| formula | symmetry | system | theory | E(ε) − E(0) [meV/atom] | uniaxial stress (tension positive) [GPa] |
|---|---|---|---|---|---|
| LaRuPbSi | P2$_1$/m | under uniaxial strain of -1% in the [010] direction | PET-OMat-S (machine-learned potential) | 0.790 | -1.131 |